Relaxed structures from a DFT study of interstitial Mn at the 90° Shockley partial in Si (Fd-3m)

They can include metastable forms and reference structures, such as a clean host or a free molecule. Learned potentials proposed many of the starting structures, and made any amorphous part.

The defect in the dipole's cell (MnSi576, charge +1, net moment 4 μB), relaxed in r2SCAN:
577
Lattice="18.8602 -18.9094 0.0129 21.0645 18.9094 -0.0214 0 0 15.3992" pbc="T T T"
Si 19.641 -16.15 0.019
Si 21.829 -15.349 0.019
Si 15.075 -12.991 0.014
Si 21.738 -12.992 0.014
Si 17.296 -12.199 0.016
Si 23.923 -12.164 0.012
Si 10.553 -9.849 0.015
Si 17.263 -9.835 0.012
Si 23.897 -9.823 0.008
Si 19.488 -9.053 0.011
Si 19.517 -6.693 0.011
Si 26.123 -6.707 -0.001
Si 8.259 -5.881 0.01
Si 15.072 -5.893 0.005
Si 21.745 -5.907 0.007
Si 28.337 -5.947 0.02
Si 28.377 -3.605 0.026
Si 15.169 -3.528 0.004
Si 21.843 -3.549 0.007
Si 3.679 -2.757 0.02
Si 17.443 -2.755 0.004
Si 24.082 -2.773 -0.001
Si 17.739 -0.406 0.013
Si 1.081 0.397 0.031
Si 19.979 0.399 -0.005
Si 20.261 2.748 0.006
Si 34.025 2.714 0.011
Si 7.34 2.79 0.001
Si 13.745 2.894 0.016
Si 22.511 3.546 0.006
Si 15.955 3.605 0.007
Si 36.234 3.555 0.002
Si 16.016 5.94 0.009
Si 22.617 5.904 0.004
Si 29.362 5.905 0.018
Si 18.226 6.71 0.003
Si 24.861 6.679 0.007
Si 31.627 6.661 -0.001
Si 24.893 9.047 0.003
Si 11.643 9.06 -0.01
Si 18.248 9.056 0.005
Si 13.849 9.822 0.024
Si 20.456 9.849 -0.001
Si 27.127 9.831 0.013
Si 20.422 12.204 -0.003
Si 27.103 12.207 0.001
Si 16.021 12.936 -0.008
Si 22.631 12.995 -0.005
Si 22.536 15.353 -0.006
Si 18.106 16.132 -0.009
Si 30.59 -2.882 0.148
Si 3.347 -0.398 0.082
Si 7.629 0.427 0.072
Mn 29.199 0.988 0.075
Si 29.367 3.523 0.065
Si 13.827 12.155 0.056
Si 13.35 0.613 0.263
Si 31.155 -0.655 0.674
Si 11.136 0.616 1.255
Si 33.358 -0.594 1.681
Si 11.72 -3.422 1.806
Si 10.579 2.867 1.76
Si 16.325 -16.144 1.943
Si 18.526 -15.344 1.944
Si 18.423 -12.988 1.939
Si 25.024 -12.961 1.923
Si 13.91 -12.24 1.938
Si 20.63 -12.2 1.937
Si 13.899 -9.851 1.93
Si 20.595 -9.845 1.933
Si 27.186 -9.822 1.907
Si 16.138 -9.056 1.939
Si 29.405 -9.1 1.926
Si 9.433 -9.036 1.944
Si 22.803 -9.05 1.934
Si 29.399 -6.78 1.934
Si 16.169 -6.681 1.941
Si 22.827 -6.702 1.932
Si 9.436 -6.632 1.93
Si 18.416 -5.906 1.937
Si 25.041 -5.928 1.925
Si 11.688 -5.821 1.869
Si 25.123 -3.581 1.928
Si 4.833 -3.533 1.949
Si 18.518 -3.543 1.94
Si 33.747 -2.893 1.929
Si 20.769 -2.754 1.931
Si 27.337 -2.828 1.949
Si 14.058 -2.7 1.908
Si 27.582 -0.487 1.907
Si 21.043 -0.402 1.914
Si 23.314 0.394 1.877
Si 37.713 0.406 1.919
Si 23.621 2.742 1.918
Si 4.075 2.76 1.934
Si 16.968 2.755 1.936
Si 32.765 3.416 1.923
Si 19.195 3.547 1.933
Si 25.917 3.492 1.931
Si 6.227 3.607 1.905
Si 12.713 3.729 1.921
Si 32.737 5.823 1.923
Si 19.297 5.902 1.929
Si 25.987 5.871 1.922
Si 12.735 6.036 1.931
Si 14.95 6.737 1.934
Si 21.521 6.698 1.928
Si 8.342 6.765 1.862
Si 28.267 9.04 1.939
Si 14.954 9.065 1.945
Si 21.555 9.058 1.926
Si 17.153 9.845 1.93
Si 23.78 9.846 1.926
Si 17.119 12.188 1.929
Si 23.755 12.211 1.924
Si 19.31 12.987 1.923
Si 25.978 13.01 1.926
Si 19.212 15.338 1.917
Si 21.397 16.143 1.917
Si 21.083 18.502 1.928
Si 31.593 -6.017 2.019
Si 7.057 -2.705 1.957
Si 14.53 -0.372 2.01
Si 4.478 0.414 2.002
Si 16.748 0.402 1.961
Si 30.44 2.666 2.023
Si 28.244 6.64 1.973
Si 31.575 -3.691 2.087
Si 6.791 -0.339 2.107
Si 29.798 0.325 2.363
Si 11.234 -0.341 3.463
Si 34.261 0.349 3.697
Si 9.468 3.681 3.695
Si 26.088 -9.075 3.839
Si 12.779 -9.027 3.847
Si 12.793 -6.628 3.825
Si 24.073 -2.766 3.849
Si 10.659 -2.647 3.754
Si 24.299 -0.411 3.827
Si 36.571 -0.416 3.788
Si 1.103 0.405 3.849
Si 26.517 0.369 3.787
Si 33.992 2.714 3.832
Si 13.686 2.783 3.827
Si 22.525 3.542 3.846
Si 36.216 3.538 3.837
Si 22.628 5.905 3.847
Si 9.45 6.006 3.764
Si 24.875 6.684 3.846
Si 24.911 9.061 3.845
Si 20.414 12.194 3.848
Si 27.146 12.256 3.847
Si 22.62 12.985 3.846
Si 22.519 15.341 3.841
Si 18.108 16.146 3.839
Si 19.647 -16.146 3.87
Si 21.833 -15.343 3.871
Si 15.069 -13.005 3.859
Si 21.734 -12.993 3.863
Si 17.292 -12.211 3.862
Si 23.926 -12.197 3.858
Si 10.55 -9.866 3.864
Si 23.889 -9.855 3.856
Si 17.264 -9.846 3.859
Si 19.489 -9.061 3.858
Si 19.52 -6.701 3.857
Si 26.09 -6.749 3.851
Si 28.305 -6.048 3.855
Si 15.055 -5.868 3.864
Si 21.744 -5.908 3.856
Si 8.322 -5.801 3.864
Si 28.325 -3.741 3.864
Si 21.846 -3.553 3.853
Si 34.816 -3.61 3.881
Si 15.128 -3.491 3.87
Si 8.31 -3.386 3.855
Si 3.655 -2.766 3.865
Si 17.422 -2.743 3.867
Si 3.334 -0.406 3.872
Si 17.723 -0.393 3.921
Si 13.432 0.426 3.901
Si 19.995 0.397 3.874
Si 20.274 2.748 3.854
Si 26.997 2.692 3.88
Si 7.294 2.892 3.857
Si 15.903 3.553 3.857
Si 29.366 5.813 3.911
Si 15.993 5.905 3.858
Si 31.614 6.639 3.855
Si 18.208 6.687 3.852
Si 11.642 6.771 3.852
Si 18.238 9.037 3.851
Si 11.638 9.09 3.859
Si 13.856 9.814 3.877
Si 20.445 9.838 3.851
Si 27.149 9.864 3.856
Si 13.841 12.137 3.909
Si 16.018 12.956 3.861
Si 30.458 -2.874 4.016
Si 29.334 3.406 3.971
Si 7.702 0.602 4.124
Si 29.896 -0.634 4.569
Si 9.907 0.607 5.124
Si 27.684 -0.622 5.54
Si 10.446 2.85 5.628
Si 11.71 -3.432 5.739
Si 33.42 -0.433 5.722
Si 37.697 0.397 5.71
Si 8.356 6.745 5.714
Si 21.102 18.509 5.745
Si 16.301 -16.153 5.788
Si 18.509 -15.355 5.793
Si 18.414 -12.997 5.791
Si 25.022 -12.946 5.796
Si 13.943 -12.203 5.784
Si 20.623 -12.209 5.789
Si 20.587 -9.853 5.787
Si 13.916 -9.827 5.771
Si 27.193 -9.832 5.76
Si 22.795 -9.063 5.78
Si 29.399 -9.07 5.794
Si 9.431 -9.044 5.789
Si 16.152 -9.046 5.782
Si 16.181 -6.679 5.778
Si 22.814 -6.717 5.782
Si 29.396 -6.748 5.802
Si 9.434 -6.643 5.785
Si 31.599 -6.003 5.84
Si 18.425 -5.906 5.781
Si 25.025 -5.95 5.776
Si 11.682 -5.829 5.763
Si 4.817 -3.55 5.781
Si 25.084 -3.615 5.779
Si 18.531 -3.547 5.779
Si 27.293 -2.906 5.77
Si 20.781 -2.753 5.78
Si 33.703 -2.796 5.785
Si 7.027 -2.708 5.771
Si 14.019 -2.694 5.818
Si 21.065 -0.404 5.79
Si 4.316 0.407 5.824
Si 16.591 0.407 5.846
Si 23.303 0.402 5.772
Si 16.956 2.749 5.784
Si 4.078 2.772 5.784
Si 23.603 2.751 5.778
Si 19.191 3.539 5.776
Si 25.877 3.526 5.78
Si 32.861 3.513 5.788
Si 6.235 3.628 5.801
Si 12.659 3.583 5.754
Si 12.703 5.928 5.762
Si 19.296 5.898 5.776
Si 25.976 5.892 5.777
Si 32.787 5.886 5.776
Si 14.916 6.693 5.783
Si 21.523 6.689 5.773
Si 28.232 6.661 5.804
Si 14.937 9.032 5.797
Si 21.555 9.049 5.773
Si 28.261 9.049 5.783
Si 17.144 9.816 5.776
Si 23.78 9.834 5.772
Si 17.121 12.158 5.772
Si 23.75 12.2 5.768
Si 19.305 12.987 5.771
Si 25.971 12.995 5.77
Si 19.215 15.344 5.766
Si 21.403 16.146 5.767
Si 31.577 -3.679 5.891
Si 6.525 -0.374 5.885
Si 14.268 -0.333 5.947
Si 30.641 2.677 5.887
Si 31.241 0.373 6.179
Si 9.813 -0.373 7.31
Si 26.767 0.334 7.548
Si 10.408 -2.681 7.596
Si 24.449 -0.414 7.641
Si 34.517 0.372 7.612
Si 9.465 3.674 7.587
Si 9.442 5.996 7.641
Si 19.639 -16.15 7.72
Si 21.827 -15.349 7.72
Si 15.073 -12.994 7.715
Si 21.738 -12.992 7.714
Si 17.294 -12.201 7.717
Si 23.923 -12.164 7.712
Si 10.551 -9.861 7.716
Si 17.263 -9.836 7.713
Si 23.898 -9.822 7.708
Si 19.488 -9.052 7.711
Si 12.786 -9.049 7.697
Si 26.106 -9.043 7.685
Si 12.815 -6.664 7.675
Si 19.519 -6.692 7.711
Si 26.126 -6.703 7.7
Si 8.259 -5.882 7.709
Si 15.071 -5.895 7.705
Si 21.746 -5.904 7.708
Si 28.338 -5.938 7.722
Si 28.383 -3.593 7.731
Si 34.81 -3.636 7.683
Si 8.185 -3.509 7.698
Si 15.169 -3.529 7.704
Si 21.851 -3.545 7.709
Si 3.678 -2.756 7.72
Si 17.443 -2.756 7.705
Si 24.086 -2.756 7.701
Si 17.741 -0.407 7.713
Si 36.725 -0.412 7.667
Si 1.078 0.397 7.733
Si 19.981 0.398 7.695
Si 20.261 2.747 7.704
Si 27.026 2.693 7.666
Si 34.019 2.707 7.715
Si 7.34 2.79 7.701
Si 13.746 2.894 7.716
Si 29.332 3.436 7.739
Si 22.511 3.544 7.703
Si 15.956 3.605 7.706
Si 36.227 3.551 7.705
Si 29.364 5.833 7.717
Si 16.016 5.94 7.708
Si 22.618 5.902 7.702
Si 31.611 6.648 7.698
Si 11.646 6.738 7.683
Si 18.226 6.71 7.702
Si 24.862 6.679 7.703
Si 24.893 9.046 7.701
Si 11.643 9.06 7.691
Si 18.248 9.056 7.704
Si 13.849 9.821 7.721
Si 20.456 9.849 7.698
Si 27.128 9.829 7.71
Si 20.421 12.205 7.696
Si 27.103 12.205 7.699
Si 16.02 12.938 7.688
Si 22.63 12.994 7.695
Si 22.535 15.353 7.693
Si 18.105 16.133 7.689
Si 3.345 -0.398 7.783
Si 7.629 0.427 7.772
Si 13.828 12.153 7.751
Si 30.595 -2.859 7.85
Si 13.35 0.612 7.962
Si 31.141 -0.618 8.354
Si 11.136 0.616 8.954
Si 33.337 -0.611 9.368
Si 11.72 -3.422 9.505
Si 10.579 2.866 9.459
Si 16.321 -16.146 9.645
Si 18.523 -15.345 9.646
Si 18.423 -12.988 9.639
Si 25.024 -12.961 9.623
Si 13.899 -12.252 9.637
Si 20.63 -12.199 9.637
Si 13.894 -9.86 9.629
Si 20.597 -9.843 9.633
Si 27.186 -9.823 9.606
Si 16.134 -9.061 9.639
Si 29.403 -9.098 9.626
Si 9.431 -9.038 9.641
Si 22.806 -9.044 9.634
Si 29.399 -6.778 9.633
Si 16.167 -6.685 9.641
Si 22.833 -6.694 9.632
Si 9.435 -6.633 9.629
Si 18.414 -5.907 9.637
Si 25.049 -5.913 9.625
Si 11.688 -5.821 9.568
Si 25.139 -3.561 9.626
Si 4.832 -3.534 9.648
Si 18.518 -3.543 9.64
Si 33.75 -2.9 9.626
Si 20.77 -2.752 9.63
Si 14.057 -2.7 9.608
Si 21.049 -0.401 9.615
Si 27.61 -0.433 9.588
Si 23.321 0.39 9.565
Si 37.703 0.402 9.621
Si 23.62 2.74 9.616
Si 4.075 2.76 9.634
Si 16.97 2.756 9.636
Si 32.735 3.39 9.629
Si 19.197 3.547 9.633
Si 25.909 3.496 9.607
Si 6.227 3.606 9.605
Si 12.713 3.729 9.62
Si 32.723 5.805 9.619
Si 19.298 5.902 9.628
Si 25.988 5.871 9.618
Si 12.736 6.036 9.63
Si 14.95 6.737 9.633
Si 21.522 6.697 9.626
Si 8.342 6.764 9.562
Si 28.267 9.034 9.634
Si 14.954 9.065 9.643
Si 21.556 9.057 9.626
Si 17.153 9.846 9.629
Si 23.781 9.844 9.625
Si 17.117 12.189 9.627
Si 23.755 12.21 9.623
Si 19.309 12.988 9.622
Si 25.978 13.009 9.624
Si 19.21 15.338 9.615
Si 21.395 16.143 9.617
Si 21.076 18.501 9.63
Si 31.594 -6.024 9.714
Si 27.355 -2.789 9.656
Si 7.056 -2.705 9.656
Si 14.531 -0.372 9.709
Si 4.477 0.413 9.702
Si 16.749 0.402 9.66
Si 30.389 2.651 9.721
Si 28.248 6.635 9.652
Si 31.582 -3.702 9.773
Si 6.791 -0.339 9.807
Si 29.807 0.347 9.992
Si 11.235 -0.341 11.162
Si 34.237 0.334 11.388
Si 9.469 3.681 11.394
Si 26.089 -9.073 11.539
Si 12.777 -9.029 11.545
Si 26.093 -6.745 11.549
Si 12.793 -6.629 11.524
Si 24.076 -2.761 11.546
Si 10.659 -2.647 11.453
Si 24.303 -0.409 11.523
Si 36.558 -0.42 11.493
Si 1.101 0.404 11.548
Si 26.52 0.377 11.481
Si 33.978 2.701 11.531
Si 13.687 2.783 11.527
Si 22.527 3.541 11.544
Si 36.205 3.531 11.539
Si 22.629 5.905 11.547
Si 9.45 6.005 11.463
Si 24.875 6.682 11.542
Si 18.237 9.038 11.55
Si 24.911 9.06 11.546
Si 27.148 9.866 11.549
Si 20.413 12.194 11.548
Si 27.146 12.257 11.544
Si 22.62 12.984 11.546
Si 22.518 15.341 11.541
Si 18.108 16.144 11.54
Si 19.648 -16.146 11.569
Si 21.833 -15.342 11.57
Si 15.063 -13.011 11.558
Si 21.735 -12.992 11.562
Si 17.288 -12.214 11.561
Si 23.927 -12.196 11.557
Si 10.549 -9.866 11.561
Si 23.89 -9.853 11.555
Si 17.262 -9.849 11.559
Si 19.488 -9.062 11.558
Si 19.521 -6.702 11.556
Si 28.306 -6.039 11.555
Si 15.055 -5.869 11.563
Si 21.745 -5.907 11.555
Si 8.322 -5.8 11.562
Si 28.33 -3.73 11.564
Si 21.849 -3.552 11.551
Si 34.818 -3.615 11.577
Si 15.127 -3.492 11.569
Si 8.31 -3.386 11.553
Si 3.654 -2.767 11.564
Si 17.421 -2.743 11.565
Si 3.333 -0.407 11.571
Si 17.723 -0.393 11.621
Si 13.432 0.426 11.601
Si 19.995 0.397 11.57
Si 20.275 2.748 11.556
Si 26.985 2.702 11.562
Si 7.295 2.891 11.556
Si 15.903 3.554 11.556
Si 29.357 5.831 11.604
Si 15.993 5.906 11.558
Si 31.609 6.639 11.55
Si 18.209 6.688 11.552
Si 11.643 6.769 11.551
Si 11.638 9.089 11.557
Si 13.856 9.811 11.576
Si 20.445 9.838 11.551
Si 13.842 12.133 11.606
Si 16.019 12.952 11.562
Si 30.474 -2.89 11.704
Si 29.309 3.433 11.658
Si 7.703 0.601 11.823
Si 29.931 -0.636 12.176
Si 9.907 0.607 12.823
Si 27.739 -0.591 13.217
Si 10.446 2.85 13.328
Si 11.71 -3.431 13.438
Si 33.434 -0.447 13.442
Si 37.694 0.396 13.408
Si 8.357 6.744 13.413
Si 21.101 18.508 13.445
Si 16.303 -16.154 13.485
Si 18.51 -15.355 13.492
Si 18.415 -12.996 13.489
Si 25.023 -12.947 13.495
Si 13.938 -12.21 13.482
Si 20.624 -12.207 13.488
Si 20.589 -9.851 13.485
Si 13.913 -9.832 13.469
Si 27.194 -9.833 13.458
Si 22.797 -9.059 13.479
Si 29.399 -9.071 13.492
Si 9.431 -9.04 13.486
Si 16.149 -9.05 13.481
Si 16.179 -6.682 13.477
Si 22.819 -6.712 13.48
Si 29.397 -6.75 13.498
Si 9.434 -6.64 13.484
Si 31.601 -6.01 13.54
Si 18.424 -5.908 13.479
Si 25.032 -5.942 13.474
Si 11.682 -5.828 13.462
Si 4.818 -3.551 13.48
Si 25.098 -3.603 13.473
Si 18.529 -3.549 13.478
Si 27.308 -2.879 13.472
Si 20.779 -2.754 13.476
Si 33.708 -2.808 13.488
Si 7.027 -2.708 13.47
Si 14.019 -2.694 13.517
Si 21.059 -0.405 13.489
Si 4.317 0.407 13.522
Si 16.59 0.408 13.545
Si 23.297 0.406 13.459
Si 16.956 2.75 13.484
Si 4.079 2.771 13.483
Si 23.604 2.753 13.482
Si 19.191 3.54 13.476
Si 25.883 3.524 13.469
Si 32.845 3.498 13.492
Si 6.236 3.628 13.5
Si 12.659 3.582 13.454
Si 12.703 5.927 13.462
Si 19.295 5.899 13.476
Si 25.972 5.894 13.481
Si 32.778 5.877 13.471
Si 14.916 6.694 13.484
Si 21.523 6.689 13.472
Si 28.222 6.68 13.489
Si 14.937 9.033 13.498
Si 21.555 9.049 13.473
Si 28.258 9.064 13.482
Si 17.144 9.815 13.476
Si 23.78 9.834 13.471
Si 17.121 12.157 13.473
Si 23.751 12.199 13.468
Si 19.305 12.986 13.471
Si 25.971 12.994 13.469
Si 19.215 15.343 13.466
Si 21.403 16.146 13.467
Si 31.58 -3.687 13.586
Si 6.526 -0.374 13.583
Si 14.267 -0.333 13.646
Si 30.596 2.675 13.568
Si 31.224 0.357 13.833
Si 9.814 -0.373 15.009
Si 10.408 -2.68 15.296
Si 24.404 -0.427 15.34
Si 26.727 0.305 15.26
Si 34.524 0.382 15.318
Si 9.465 3.674 15.287
Si 9.442 5.996 15.341
Si 12.79 -9.045 15.396
Si 26.105 -9.045 15.384
Si 12.816 -6.661 15.373
Si 34.811 -3.638 15.39
Si 8.185 -3.508 15.398
Si 36.73 -0.413 15.37
Si 27.023 2.707 15.376
Si 11.646 6.737 15.382
